Calculated properties

Within r²SCAN, HfZr2Rh2PdAl3 (Amm2, no. 38) is found to have an E_f of -0.9 eV/atom.

Within r²SCAN, HfZrCTe (P-6m2) is found to have an E_f of -1.0 eV/atom.

Within r²SCAN, Sr2Pt4GeSi3 (P-4m2, no. 115) is found to have an E_f of -0.9 eV/atom.

Ca2Mg3Au9 (C222, no. 21) was studied in r²SCAN, where its E_f equals -0.6 eV/atom.

Y4TlIn3 (P4/mmm, no. 123) was studied in r²SCAN, where its E_f equals -0.6 eV/atom.

LiPr(CO3)2 (C2/c, no. 15) was studied in r²SCAN, where its E_f equals -2.3 eV/atom.

Within r²SCAN+rVV10, TlCuAsBr6 (C2, no. 5) is found to have an E_f of -0.5 eV/atom.

NiZn7 (Fm-3m) was studied in r²SCAN, where its E_f equals -0.1 eV/atom.

Within r²SCAN, Nb6PtGa (Pm-3, no. 200) is found to have an E_f of -0.4 eV/atom.

Y3MgNi14 (R3m, no. 160) was studied in r²SCAN, where its E_f equals -0.3 eV/atom.

Within r²SCAN+U, Rb4Cu3HgF12 (Im-3m, no. 229) is found to have an E_f of -2.3 eV/atom.

Within r²SCAN, Mg2Co12B7 (Pm, no. 6) is found to have an E_f of -0.1 eV/atom.

Within r²SCAN+U+rVV10, CsCeCo2Br8 (R-3, no. 148) is found to have an E_f of -1.4 eV/atom.

Within r²SCAN+rVV10, BaTi8S16 (P-3m1, no. 164) is found to have an E_f of -1.6 eV/atom.

Within r²SCAN, La3BeVS7 (P63) is found to have an E_f of -2.0 eV/atom.

Sr3P2O2S6 (P-3m1, no. 164) was studied in r²SCAN, where its E_f equals -1.8 eV/atom.

Sr2MnIr3Ge4 (P-4m2, no. 115) was studied in r²SCAN, where its E_f equals -0.6 eV/atom.

UAs2O6 (C2/m, no. 12) was studied in r²SCAN+rVV10, where its E_f equals -2.2 eV/atom.

Within r²SCAN, VNi14Ge (P4/mmm, no. 123) is found to have an E_f of -0.1 eV/atom.

Within r²SCAN, Ba2BiAmO6 (C2/m, no. 12) is found to have an E_f of -2.5 eV/atom.

BaCa2LaPt (P4/mmm) was studied in r²SCAN, where its E_f equals -0.5 eV/atom.

K2PdSe2 (Immm) was studied in r²SCAN+rVV10, where its E_f equals -1.1 eV/atom.

Within r²SCAN, ScNiAl3 (P21/m) is found to have an E_f of -0.6 eV/atom.

Within r²SCAN, VPd5Zn4 (P4/mmm, no. 123) is found to have an E_f of -0.5 eV/atom.

Within r²SCAN, GaCr3S5 (P1) is found to have an E_f of -0.9 eV/atom.

Within r²SCAN, Pd2Zn (I4/mmm) is found to have an E_f of -0.5 eV/atom.

Within r²SCAN, NbVRh6 (P4/mmm, no. 123) is found to have an E_f of -0.5 eV/atom.

Within r²SCAN, BaCaRhIn2 (P4/mmm, no. 123) is found to have an E_f of -0.5 eV/atom.

La3PdGa10 (Pmmm, no. 47) was studied in r²SCAN, where its E_f equals -0.7 eV/atom.

Within r²SCAN, HfTi2C3 (Immm, no. 71) is found to have an E_f of -1.0 eV/atom.

C10S2Cl6 (Pc) was studied in r²SCAN+rVV10, where its E_f equals 0.0 eV/atom.

CaPt5Sn2 (Immm, no. 71) was studied in r²SCAN, where its E_f equals -0.6 eV/atom.